[r2SCAN] antifluorite lithium telluride in Fm-3m: r2SCAN harmonic volumetric specific heat at 298 K = 1.62 MJ/(m³·K)